First-principles data

A Ge-for-B substitution in stillwellite-type LaSiBO5 [P31] was studied in DD-RSH-CAM, where its transition level above valence band (+1/-1) equals 5.27 eV and its transition level below conduction band (+1/-1) equals 3.90 eV.